At the hybrid DFT (HSE06) level, orthorhombic LiMoF4 (Cmmm) shows a calculated smallest valence-to-conduction band separation at the same k-point of 3.75 eV and a mass density of 4.10 g/cm^3.

At the DFT (r2SCAN) level, cubic Ba3WO6 (Fm-3m) shows a calculated smallest valence-to-conduction band separation at the same k-point of 3.18 eV.

At the hybrid DFT (HSE06) level, K2SnTe5 (I4/mcm) shows a calculated smallest valence-to-conduction band separation at the same k-point of 1.06 eV.

At the hybrid DFT (HSE06) level, cubic Na3P (Fm-3m) shows a calculated smallest valence-to-conduction band separation at the same k-point of 1.42 eV.